Computed values

1. O₂SSc₂ [P-3m1]: LAK calculated LAK band gap 2.64 eV